Simulation summary

purple plague (AuAl₂) / r2SCAN meta-GGA / density of states within about 0.4 eV of the Fermi energy 0.289 states/eV per atom
AlB2-type zirconium diboride, Sb at the Zr position (Sb_Zr), 6.25% Sb / DFT (PBEsol) / density of states within about 0.4 eV of the Fermi energy 0.115 states/eV per atom
intermetallic RhCoAl₂ (space group Fm3̄m, No. 225), Fe at the Co position (Fe_Co), 1 in 8 / mBEEF / density of states within about 0.4 eV of the Fermi energy 0.296 states/eV per atom
A15 V₃Sb (space group Pm3̄n, No. 223), Pb at the Sb position (Pb_Sb), 1 in 8 / r2SCAN meta-GGA / density of states within about 0.4 eV of the Fermi energy 0.781 states/eV per atom